{"formula": "B-Nb2O5", "xc": "r²SCAN", "effective mass of the electron polaron [mₑ]": 2.8, "effective mass of the hole polaron [mₑ]": 9.9}
{"formula": "AuTh", "sg": "Cmcm, No. 63", "xc": "r²SCAN", "density of states at the Fermi level with spin-orbit coupling [per eV per atom]": 0.77}